{"compound": "TaIr2Ni", "space_group": "No. 123", "method": "DFT-PBEsol", "N(E) within ~0.2 eV of E_F [states/eV per atom]": 0.780, "mean carrier speed at the Fermi energy [10⁵ m/s]": 2.979, "G_H [GPa]": 159.0, "E_Hill [GPa]": 407.9, "elastic stiffness c11 [GPa]": 471.2, "elastic stiffness c12 [GPa]": 219.0}
{"compound": "B19′ TiPd", "method": "optB86b-vdW", "N(E) within ~0.2 eV of E_F [states/eV per atom]": 1.073, "mean carrier speed at the Fermi energy [10⁵ m/s]": 2.970}